| formula | space group | functional | result | expt. |
|---|---|---|---|---|
| rhombohedral Re₆Co₆Be intermetallic | R3̄m | r²SCAN | ρ_calc 15.57 g cm⁻³; cohesive energy 5.94 eV per atom; D(EF) 0.99 per eV per atom | - |
| hexagonal SnBrCl | P6₃mc | optB86b-vdW | ρ_calc 4.44 g cm⁻³; decomposition energy ΔEd (compound minus competing phases) 103 meV/atom | - |
| crednerite (CuMnO₂) | - | GGA-PBE | ρ_calc 5.28 g cm⁻³; decomposition energy ΔEd (compound minus competing phases) 51 meV/atom; cohesive energy 4.63 eV per atom | density = 5.3 g/cm³ (crednerite) |
| tetragonal ordered InAs₀.₂₅P₀.₇₅ | I4̄2m | r²SCAN | ρ_calc 4.93 g cm⁻³; decomposition energy ΔEd (compound minus competing phases) 3 meV/atom; cohesive energy 3.21 eV per atom | - |